bixbyite diindium trioxide, pair made of substitutional Si on the In site and substitutional Mg on the In site (SiIn–MgIn), charge +1, spin 1/2, on the In site with 6 O at a mean 2.18 Å and the In site with 6 O at a mean 2.19 Å, about C1 symmetry, nucleus: In with 6 O at 2.13 to 2.23 Å, 4.76 Å from the atom with the most spin by DD-PBE0 on HSE06 geometries (remark: a lower, rearranged state exists; the isotropic part lacks core polarization) => Fermi contact hyperfine parameter a of ¹¹⁵In -14.7 MHz, ¹¹⁵In dipolar hyperfine coupling T (A∥ = A_iso + 2T) 1.27 MHz
zinc-blende InP (F-43m), C on P's site next to a vacancy of P, charge +1, spin 1/2, about Cs symmetry, nucleus: In with 3 P at 2.52 Å, 4.43 Å from the atom with the most spin, mean of 2 alike by DD-PBE0 on HSE06 geometries (remark: this charge is never the stable one; the isotropic part lacks core polarization) => Fermi contact hyperfine parameter a of ¹¹⁵In 84.6 MHz, ¹¹⁵In dipolar hyperfine coupling T (A∥ = A_iso + 2T) 38.5 MHz